r²SCAN+rVV10 gives a (101̄4)-oriented Sb₂AsTe surface [R3̄m] a surface energy of 0.36 J/m2.
DFT (r2SCAN) predicts that a (101̄4)-oriented HfTiN₂ surface [R3̄m] has a surface energy of 1.56 J/m2.
DFT (r2SCAN) predicts that the (100) surface of Ca2Pt3Al9 [Cmcm] has a surface energy of 1.36 J/m2.
r²SCAN+rVV10 gives the (210) face of maslovite (BiPtTe) a surface energy of 0.67 J/m2.
DFT (r2SCAN) gives the (311) surface of TaNbCu2Al2 [Amm2] a surface energy of 2.30 J/m2.
DFT (r2SCAN) gives the (-112) surface of TiGe4O10 [P-1] a surface energy of 1.11 J/m2.
DFT-PBEsol predicts that a (001)-oriented NbPt₂ surface [Immm] has a surface energy of 2.59 J/m2.
r²SCAN+rVV10 gives a (302̄)-oriented C₆O₂N₄F₆ surface [P2₁/c] a surface energy of 0.12 J/m2.
r²SCAN+rVV10 gives a (110)-oriented Al₂GeS surface [I4̄2d] a surface energy of 0.89 J/m2.
DFT (r2SCAN) predicts that the (112) surface of TiTa3B4 [Pmm2] has a surface energy of 3.54 J/m2.
r²SCAN+rVV10 predicts that the (10-2) surface of NbSe3 [P21/m] (remark: perhaps lowered by a distortion) has a surface energy of 0.33 J/m2.
r²SCAN+rVV10 gives a (101̄7)-oriented InSiTe₃ surface [R3̄] a surface energy of 0.26 J/m2.
r²SCAN+rVV10 predicts that a (101)-oriented Tm₂Hg surface [Pnma] has a surface energy of 1.47 J/m2.
DFT (r2SCAN) gives a (110)-oriented Ca₂LaAuF₈ surface [I4/mmm] a surface energy of 0.48 J/m2.
DFT (r2SCAN) gives a (001)-oriented AgZn₂InPo₄ surface [I4̄2m] a surface energy of 0.26 J/m2.
r²SCAN+rVV10 gives a (100)-oriented spinel Lu₂MgSe₄ surface a surface energy of 0.70 J/m2.
DFT-PBEsol predicts that a (130)-oriented YGe₃ surface [Cmcm] has a surface energy of 1.04 J/m2.
DFT (r2SCAN) predicts that a (510)-oriented Nb₄Ru surface [C2/m] has a surface energy of 2.46 J/m2.
DFT (r2SCAN) gives a (101)-oriented AlTi₂O₅ surface [C2/m] a surface energy of 0.88 J/m2.
DFT (r2SCAN) predicts that a (013)-oriented CuMnTiS₄ surface [Imma] has a surface energy of 0.58 J/m2.
DFT (r2SCAN) predicts that the (100) surface of KVO2(TeO4)·H2O [P21/c] has a surface energy of 0.25 J/m2.
r²SCAN+rVV10 predicts that a (011̄2)-oriented Li₂BaMg₂Ge₂ surface [R3̄m] has a surface energy of 0.80 J/m2.
DFT (r2SCAN) predicts that a (100)-oriented NaSrHfSbO₆ surface [F4̄3m] (remark: may be polar) has a surface energy of 1.39 J/m2.
DFT (r2SCAN) predicts that the (-111) surface of Cu2ZnSnTe2Se2 [P1] (remark: may be polar) has a surface energy of 0.39 J/m2.